DFT results

Task: estimate the r2SCAN result for Al$_{12}$Pd$_{7}$Sr$_{2}$ (No. 174).
Answer: ρλ along the worst axis 34.8 ×10⁻¹⁶ Ω m²